Computed values

[TPSS] GeSc₂Te₄ in Cccm (remark: doubtful: it includes the strain energy of another functional's geometry): E − E(I4̄m2 ordering) = 12.33 meV per atom